First-principles data

Compound	Symmetry	Case	Method	Result
AlGa2As3(11-20) slab	P3m1, No. 156	8.0 Å thick film	PBEsol	EA 4.16 eV
Ga2Al3As4Sb	R3m, No. 160	-	PBEsol	enthalpy of formation -0.29 eV/atom